Computed values

amorphous InGaZnO4 (cooled at 3 K/ps), O atom (of a hydroxyl; neighbours Ga at 1.94 Å (which has 4 O), Zn at 2.08 Å (4 O), In at 2.46 Å (5 O); H at 0.979 Å; 0.98 Å from the defect) at interstitial H (charge -1; as a hydroxyl; nearest metals Ga at 2.4 Å, In at 2.4 Å, Zn at 2.4 Å, In at 2.7 Å and Ga at 3.4 Å) by HSE06 on r2SCAN geometries (remark: such values missed their lab check; a learned potential made the glass; metals trap two of the electrons, and in HSE06 such forms are almost never as stable as charge +1; includes a lasting rearrangement of the glass) -> oxygen-17 quadrupolar coupling C_Q -5.26 MHz, electric field gradient asymmetry parameter 0.22
non-crystalline In-Zn oxide of metal composition In:Zn = 5:1, O atom (bonded to 3 In and 1 Zn; 3.20 Å from the defect) at an O vacancy holding one H (charge +1; as H on metal; the missing O was bonded to 4 In; nearest metals In at 2.0 Å, In at 2.2 Å, In at 2.8 Å, In at 3.0 Å and In at 3.6 Å) by LAK on r2SCAN geometries (remark: such values missed their lab check; a learned potential made the glass; the sign means little, as η is near 1) -> oxygen-17 quadrupolar coupling C_Q -2.46 MHz
a-In–Ga–Zn–O with cation ratio In:Ga:Zn = 1:3:6, O atom (bonded to 1 In and 2 Ga; 3.38 Å from the defect) at an O vacancy (charge +2; the missing O was bonded to 1 Ga and 3 Zn; nearest metals Zn at 2.1 Å, Zn at 2.4 Å, Ga at 2.5 Å, Ga at 2.9 Å and Zn at 3.2 Å) by HSE06 on r2SCAN geometries (remark: such values missed their lab check; a learned potential made the glass; the structure isn't a minimum in HSE06; includes a lasting rearrangement of the glass) -> oxygen-17 quadrupolar coupling C_Q 5.01 MHz
amorphous In-Ga-Zn oxide (In:Ga:Zn = 4:2:3), O atom (of a hydroxyl; neighbours Zn at 2.02 Å (which has 4 O), In at 2.21 Å (6 O), Zn at 2.26 Å (5 O); H at 0.970 Å; 0.97 Å from the defect) at interstitial H (charge +1; as a hydroxyl; nearest metals Zn at 2.5 Å, Zn at 2.7 Å, Zn at 2.8 Å, In at 2.9 Å and Ga at 3.6 Å) by LAK on r2SCAN geometries (remark: such values missed their lab check; a learned potential made the glass) -> oxygen-17 quadrupolar coupling C_Q -6.68 MHz, electric field gradient asymmetry parameter 0.48
a-In–Ga–Zn–O with cation ratio In:Ga:Zn = 3:1:1, O atom (bonded to 2 In, 1 Ga and 1 Zn at 1.98 to 2.31 Å), quenched, defect-free, sample ID 2 by LAK on r2SCAN geometries (remark: such values missed their lab check; a learned potential made the glass) -> oxygen-17 quadrupolar coupling C_Q 3.48 MHz
amorphous In-Ga-Zn oxide (In:Ga:Zn = 10:1:1), O atom (bonded to 3 In; to 4 In without the defect; 3.95 Å from the defect) at interstitial H (charge +1; as a hydroxyl; nearest metals In at 2.6 Å, In at 2.6 Å, In at 3.0 Å, In at 3.1 Å and In at 3.2 Å) by LAK on r2SCAN geometries (remark: such values missed their lab check; a learned potential made the glass; includes a lasting rearrangement of the glass) -> oxygen-17 quadrupolar coupling C_Q 2.82 MHz
amorphous In-Ga-Zn oxide (In:Ga:Zn = 1:2:1), O atom (neighbours Ga at 1.89 Å (which has 4 O), Ga at 1.92 Å (3 O), Ga at 1.98 Å (5 O); 2.08 Å from the defect) at an O vacancy holding one H (charge -1; as H on metal; the missing O was bonded to 3 Ga; nearest metals Ga at 1.4 Å, Zn at 2.0 Å, Ga at 2.3 Å, Zn at 3.0 Å and Ga at 3.2 Å) by LAK on r2SCAN geometries (remark: such values missed their lab check; a learned potential made the glass; metals trap two of the electrons, and in HSE06 such forms are almost never as stable as charge +1) -> oxygen-17 quadrupolar coupling C_Q 5.08 MHz, electric field gradient asymmetry parameter 0.55
a-In–Ga–Zn–O with cation ratio In:Ga:Zn = 5:1:3, O atom (bonded to 1 In, 1 Ga and 2 Zn; 3.20 Å from the defect) at an O vacancy holding two H (charge +2; as one H on metal and a hydroxyl; the missing O was bonded to 3 In and 1 Ga; nearest metals Ga at 1.8 Å, In at 2.3 Å, In at 2.3 Å, In at 2.3 Å and In at 3.5 Å) by r2SCAN meta-GGA (remark: such values missed their lab check; a learned potential made the glass) -> oxygen-17 quadrupolar coupling C_Q 3.14 MHz, electric field gradient asymmetry parameter 0.06